r2SCAN + spin-orbit coupling + Boltzmann transport with a constant mean free path run on LaRh2B2C (I4/mmm), r2SCAN-relaxed structure (remark: the same calculation in r2SCAN missed its lab check) finished: effective carrier density derived from the magnitude of the averaged Hall coefficient at 295 K = 2.89 ×10²² cm⁻³, Hall mobility at 295 K normalized to a 1 nm mean free path = 1.47 cm²/(V s)